Calculated properties

Sn<sub>4</sub>Sr (I4/mmm) by HSE06 → density of electronic states g(E) within roughly 0.2 eV on either side of the Fermi level 0.359 states/eV per atom